We ran HSE06+D3 on AsIn<sub>3</sub>SSe<sub>2</sub> (Cm) and found that its net magnetization is 0.00 μ_B/atom.